Q: What does r2SCAN+rVV10 give for AlSb(110)/Sr2NBr(10-14)?
A: The W_sep is 0.693 J m-2, the minimum interfacial distance is 1.82 angstrom and the dipole-induced potential shift at the interface is 1.67 eV.